{"formula": "LiNiMnO4", "sg": "Imma", "case": "temperature: 300", "xc": "HSE06", "Γ_4ph/Γ_total of heat-carrying modes (300 K, BTE, HSE06) [%]": 2.3, "Λ50 at 300 K (phonon BTE, HSE06) [nm]": 71.4}
{"formula": "ScSbS3", "sg": "P21/m", "xc": "r²SCAN+rVV10", "lattice thermal conductivity along the most conductive direction at 300 K (BTE, r2SCAN) [W/(m·K)]": 8.75}
{"formula": "CoTi2O5", "sg": "Cmcm", "case": "gap: HSE06, wavelength: 589, thickness: 500", "xc": "r²SCAN+U with independent particles and HSE06's gap", "polarization-dependent absorption edge shift [eV]": 0.07, "linear absorption coefficient at a wavelength of 589 nm [per μm]": 0.00, "photovoltaic efficiency limit for an absorber thickness of 500 nm [%]": 1.1, "independent-particle electronic dielectric constant": 4.88, "Vd": 18.0}
{"formula": "HfNiBi", "sg": "Pmma", "xc": "r²SCAN+rVV10", "heat of formation [eV per atom]": -0.40}
{"formula": "ordered Sr0.2Ca0.8O", "sg": "C2/m", "xc": "PBEsol, with the gap widened to HSE06's", "ε∞ (scissor-corrected to the HSE06 gap)": 3.4, "static permittivity εs (HSE06-corrected band gap)": 18.5}
{"formula": "Y5AlTe4", "sg": "I4/m", "xc": "r2SCAN", "shear elastic modulus [GPa]": 35, "Young's modulus of elasticity [GPa]": 88}
{"formula": "RbCuHfTe3", "sg": "Pnma", "xc": "HSE06", "calculated band gap [eV]": 0.59}
{"formula": "ReNi", "sg": "P4/mmm", "case": "(201) face", "xc": "r2SCAN", "WF [eV]": 4.94}
{"formula": "V2Mn3Al", "sg": "P-3m1", "xc": "r2SCAN", "minimum optical phonon frequency at q = 0 [cm^-1]": 183, "maximum zone-center phonon frequency without the nonanalytic correction [cm^-1]": 357}
{"formula": "Ca4AsCl5", "sg": "C2/m", "xc": "r²SCANh", "ε∞": 3.27, "minimum optical phonon frequency at q = 0 [cm^-1]": 59, "ω_max(Γ) with LO–TO splitting [cm^-1]": 299}
{"formula": "ErCuO2", "sg": "R-3m", "xc": "r²SCANh", "remark": "4f levels left out", "calculated minimum direct energy gap [eV]": 3.74, "calculated band gap with SOC [eV]": 3.66}
{"formula": "K2Ca2Si2O7", "sg": "P-31m", "xc": "r2SCAN", "calculated band gap [eV]": 5.62}
{"formula": "zinc-blende GaAs", "sg": "F-43m", "case": "(110) surface", "xc": "r2SCAN", "IP [eV]": 5.15, "measured": "ionisation energy = 5.5 eV (zinc blende, single crystal, (110) face, cleaved in UHV)"}
{"formula": "Ba2MnS3", "sg": "Pnma", "xc": "Boltzmann equation in r²SCAN+rVV10", "relative coherence contribution to the lattice thermal conductivity at 300 K (BTE, r2SCAN) [%]": 5.23, "mean relative spectral width of the phonon modes at 300 K from Boltzmann transport theory at the r²SCAN level [%]": 1.57}
{"formula": "NiAs2O6", "sg": "P-31m", "xc": "r²SCAN+U", "net spin moment [μB/atom]": 0.00}
{"formula": "RbLuBeF6", "sg": "P21/m", "xc": "HSE06", "remark": "without LO-TO splitting", "highest phonon wavenumber at q = 0 (without LO–TO splitting) [cm^-1]": 849}
{"formula": "antiperovskite Ti3InN", "case": "(100) face", "xc": "PBEsol", "surface energy γ [J/m2]": 1.80}
{"formula": "Sc3Ir", "sg": "Pnma", "case": "(010) face", "xc": "r2SCAN", "surface energy γ [J/m2]": 1.34}
{"formula": "Ba4TiSn3O12", "sg": "P4/mmm", "xc": "r2SCAN", "calculated band gap [eV]": 1.93}
{"formula": "Mn3Ga2Al", "sg": "P4/mmm", "case": "(100) face", "xc": "r2SCAN", "WF [eV]": 4.03}
{"formula": "HgZn3Te4", "sg": "I-42m", "xc": "r²SCAN+rVV10", "crystal density [g/cc]": 6.36, "decomposition energy (negative if stable) [meV per atom]": 5, "cohesive energy (E_coh) [eV per atom]": 2.41}
{"formula": "InGeSe", "sg": "R-3m", "xc": "r²SCAN+rVV10", "crystal density [g/cc]": 5.40, "decomposition energy (negative if stable) [meV per atom]": 6, "cohesive energy (E_coh) [eV per atom]": 3.56}
{"formula": "V3O7", "sg": "I4/mmm", "xc": "r2SCAN", "polarization contrast in reflectance at 633 nm [points]": 2, "imaginary part of the interband dielectric function averaged over 800–2500 nm": 2.0, "mean absorption cross section per unit volume of a small sphere in water at wavelengths from 700 to 1350 nm [μm² per μm³]": 5.3, "mean absorption cross section per unit volume of a small sphere in water at wavelengths from 400 to 700 nm [μm² per μm³]": 5.2}
{"formula": "BaMg2F6", "sg": "P4/mmm", "xc": "Boltzmann equation in r²SCAN", "relative coherence contribution to the lattice thermal conductivity at 300 K (BTE, r2SCAN) [%]": 12.00, "max-to-min anisotropy ratio of the phonon thermal conductivity at 300 K from r²SCAN BTE calculations": 2.03, "smallest eigenvalue of the κL tensor at 300 K (r2SCAN-BTE) [W/(m·K)]": 2.23, "mean relative spectral width of the phonon modes at 300 K from Boltzmann transport theory at the r²SCAN level [%]": 5.40, "average lattice thermal conductivity at 300 K (r2SCAN) [W/(m·K)]": 3.76}
{"formula": "HgCd2S3", "sg": "Imm2", "case": "temperature: 300", "xc": "HSE06", "lattice thermal conductivity along the most conductive direction at 300 K from the Boltzmann transport equation with HSE06 [W/(m·K)]": 3.52, "κL,avg (300 K, isotopically pure, BTE, HSE06) [W/(m·K)]": 3.02, "Γ_4ph/Γ_total of heat-carrying modes (300 K, BTE, HSE06) [%]": 28.9, "Λ50 at 300 K (phonon BTE, HSE06) [nm]": 43.1, "κ_lat (a axis, 300 K, HSE06 BTE) [W/(m·K)]": 3.52, "lattice contribution to the thermal conductivity along b at 300 K (Boltzmann transport, HSE06 hybrid functional) [W/(m·K)]": 2.63}
{"formula": "Sr2ZnO3", "sg": "C2/c", "xc": "r2SCAN", "net spin moment [μB/atom]": 0.00}
{"formula": "Na3Mg2SbO6", "sg": "C2/m", "xc": "r²SCAN+rVV10, averaged at 300 K", "direction-averaged hole mass [m₀]": 5.71}
{"formula": "ordered Hf0.5Zr0.5N", "sg": "R-3m", "xc": "isotropic Eliashberg theory in r²SCAN", "superconducting critical temperature Tc (isotropic Migdal–Eliashberg, r2SCAN) [K]": 12.6}
{"formula": "Zr3HgO", "sg": "Pm-3m", "case": "(221) face", "xc": "PBEsol", "WF [eV]": 3.58}
{"formula": "KGaSb4", "sg": "Pnma", "xc": "r²SCAN+rVV10", "net spin moment [μB/atom]": 0.00}
{"formula": "KCdAs", "sg": "P4/nmm", "xc": "ensemble Monte Carlo (on r²SCAN's valleys corrected by HSE06)", "electron drift velocity reduction from E_peak to 2E_peak [%]": 26, "electron peak velocity v_peak [10⁷ cm/s]": 1.35, "electric field to reach 90% of the maximum electron drift velocity [kV/cm]": 14, "MC-simulated electron mobility μn along the applied field [cm²/(V s)]": 910, "electric field at peak electron drift velocity [kV/cm]": 19, "average electron transit velocity for the first 50 nm traveled in a 100 kV/cm field [10⁷ cm/s]": 3.65}
{"formula": "Ta2CoAl8", "sg": "P4/mmm", "xc": "G₀W₀@r²SCAN", "hot-electron lifetime at 2 eV (G0W0) [fs]": 5.1, "G0W0 electron inelastic mean free path at 2 eV [nm]": 2.7, "G0W0 electron inelastic mean free path at 5 eV [nm]": 1.0, "inelastic lifetime τ of 2 eV holes in the G0W0 approximation [fs]": 7.1, "inelastic scattering length of holes at 2 eV in the G0W0 approximation [nm]": 2.2}